Q: What does r²SCAN give for an O atom (bonded to 2 Ga and 1 Zn at 1.81 to 1.92 Å) in amorphous Ga-Zn oxide (Ga:Zn = 2:1) (defect-free, quenched sample 7) (remark: such values missed their lab check; a learned potential made the glass)?
A: The quadrupole coupling C_Q of ¹⁷O is 5.95 MHz and the field-gradient asymmetry η is 0.31.

Q: What does rev-vdW-DF2 give for the band of the O-H stretch of OH bonded to two Hf (2 modes per cell) at the reacting site before the step O-H* + MoO2Cl2 → O-MoO2Cl* + HCl on amorphous HfO2 with 6.7 OH per nm² (1.2 nm² cell) (remark: not checked against measurements; one small patch, and a learned potential made the glass)?
A: The infrared intensity (per cell, field normal to the surface) is 56 km/mol.

Task: estimate the RPBE result for an ordered alloy with Te on 1 of 16 Si sites in Si [Fd-3m] (neutral Si15Te cell of symmetry R3m, in shear on (111) along [11-2], other stresses relaxed) (remark: the structure may change to another form before the highest stress; the cell distorts with no load, and only one orientation of that was followed; a metastable form, as the cell has a lower one with no load).
Answer: true shear stress (at 11.4% shear strain) 2.49 GPa, true shear stress (at 14.9% shear strain) 3.10 GPa, true shear stress (at 18.4% shear strain) 3.64 GPa, true shear stress (at 21.9% shear strain) 4.18 GPa, true shear stress (at 25.4% shear strain) 4.81 GPa and true shear stress (at 28.9% shear strain) 5.41 GPa

Q: What does r2SCAN ΔSCF on r2SCAN+rVV10 geometries give for a surface F atom (bonded to Si, and to Zr of the adsorbate; 0.5 Å below the adsorbate-free surface's top heavy atom) beside intact adsorbed Zr(NMe2)4 on α-cristobalite SiO2(101) with 4.9 F per nm² (coverage 0.61 per nm²) (remark: its lab check passed, but had no case like this; at best metastable, as a reacted form is lower)?
A: The core-level F 1s binding energy (from the vacuum level of the adsorbate-free surface, calibrated to one measured line) is 691.56 eV.